Calculated properties

At the HSE06 level, Tl3Sc(AsO4)4 in C2/m shows a calculated electronic band gap E$_g$ with SOC included of 2.79 eV.
According to HSE06, AgGa$_5$Se$_8$ in P1 has a calculated electronic band gap E$_g$ with SOC included of 1.62 eV.
At the r2SCANh level, Ge$_{15}$IrO$_{48}$SbSn$_7$ in P1 shows a calculated electronic band gap E$_g$ with SOC included of 1.45 eV, a theoretical density of 5.24 g/cm³ and a signed distance to the hull of all other phases (positive above) of 100 meV atom⁻¹.
At the r2SCANh level, Al$_{23}$Ge$_2$N$_{36}$Y$_{11}$ in P1 shows a calculated electronic band gap E$_g$ with SOC included of 2.37 eV, a theoretical density of 4.20 g/cm³ and a signed distance to the hull of all other phases (positive above) of 118 meV atom⁻¹.
According to HSE06, Mg4HfSn4GeF30 in P-1 has a calculated electronic band gap E$_g$ with SOC included of 4.75 eV.
At the HSE06 level, Li4Ba6Sr6Ag2Sc6Hf3O24Te6 in F222 shows a calculated electronic band gap E$_g$ with SOC included of 2.82 eV.
According to r2SCANh, AuLa$_{12}$O$_{28}$Ta$_3$ in P2/m has a calculated electronic band gap E$_g$ with SOC included of 2.49 eV, a theoretical density of 7.24 g/cm³ and a signed distance to the hull of all other phases (positive above) of 25 meV atom⁻¹.
According to HSE06, Hf$_6$N$_9$Sc in P-31m has a calculated electronic band gap E$_g$ with SOC included of 2.33 eV.
At the r2SCANh level, O$_{40}$OsSr$_{16}$W$_7$ in P1 shows a calculated electronic band gap E$_g$ with SOC included of 1.34 eV, a theoretical density of 6.68 g/cm³ and a signed distance to the hull of all other phases (positive above) of 11 meV atom⁻¹.
According to HSE06, Bi12RhTa2TcO28 in P1 has a calculated electronic band gap E$_g$ with SOC included of 1.24 eV, a theoretical density of 8.93 g/cm³ and a signed distance to the hull of all other phases (positive above) of 48 meV atom⁻¹.
At the HSE06 level, Ba$_{15}$KNpO$_{40}$W$_7$ in Cm shows a calculated electronic band gap E$_g$ with SOC included of 2.86 eV, a theoretical density of 7.12 g/cm³ and a signed distance to the hull of all other phases (positive above) of 12 meV atom⁻¹.
According to HSE06, InLa$_{31}$O$_{32}$S$_{16}$Se$_8$ in Cmm2 has a calculated electronic band gap E$_g$ with SOC included of 3.02 eV.